1. Mn-Ni-Cu compound MnNiCu2 (I4/mmm): DFT (PBEsol) mean density of states in a window of roughly ±0.4 eV centred on EF 0.488 states/eV per atom, spin polarization ratio near the Fermi energy -3.96 %, largest single-site spin moment (m_max) 3.417 Bohr magnetons